Simulation summary

Crystal	Symmetry	Functional	Remark	S$_F$, summed over both spins [Å⁻²]	v$_F$ (Fermi-surface average) [×10⁵ m/s]	N(E$_F$) [states/(eV atom)]
monoclinic Ni$_3$Sn$_4$	C2/m	r2SCAN+SOC	not checked against measurements	21.4	6.83	0.382
orthorhombic Pd$_3$Be	Cmcm	LAK	not checked against measurements	25.7	7.51	0.283
MoB	I41/amd	TASK	not checked against measurements	29.3	6.90	0.288